DFT results

r²SCAN run on Zr5FePt2 (space group Pbam) finished: Zr 4d orbital occupancy per atom = 3.0, zirconium 4d band centre (filled states only, Fermi level at zero) = -2.13 eV, Fe 3d orbital occupancy per atom = 7.0, iron 3d band centre (filled states only, Fermi level at zero) = -2.08 eV, Pt 5d orbital occupancy per atom = 8.8, platinum 5d band centre (filled states only, Fermi level at zero) = -4.02 eV
r²SCAN run on Hg4OF6 (space group P6_3mc) finished: shear elastic modulus = 18.4 GPa, Young's modulus (Y) = 51.8 GPa, ν = 0.41, crystal density = 9.81 g/cm3, bulk modulus = 97.0 GPa, A^U = 0.23
r2SCAN+rVV10 run on La3AuS6 (space group P-1) finished: electron band mass = 1.50 m_e
r2SCAN+U+rVV10 run on AgV2Br6 (space group P-31m) finished: volume per atom = 26 Å³/atom
r2SCAN+rVV10 run on Rb3Au2TlSb2 (space group Pm) finished: formation energy = -0.4 eV atom⁻¹
r2SCAN+rVV10 run on C2H6TeI2 (space group C2/c) finished: electron band mass = 0.32 m_e
r²SCAN run on Ca3Cu6Zn2 (space group Im-3m) finished: ωp = 4.29 eV, rms band velocity at the Fermi level = 5.05 ×10⁵ m/s, λ × ρ0 = 14.4 ×10⁻¹⁶ Ω m²
r²SCAN run on Co2PdSi2 (space group P4/mbm) finished: volume per atom = 12 Å³/atom